{"formula": "TaAgZn6", "sg": "P4/mmm, #123", "xc": "BEEF-vdW", "cell volume per atom [Å3/atom]": 15.8}
{"formula": "CsCdInP2", "sg": "C2/m, #12", "xc": "r2SCAN", "cell volume per atom [Å3/atom]": 31.0}
{"formula": "FeIrPdGa", "sg": "F-43m", "xc": "TM", "cell volume per atom [Å3/atom]": 13.7}
{"formula": "IrAlO4", "sg": "Cmmm", "xc": "r2SCAN", "cell volume per atom [Å3/atom]": 9.9}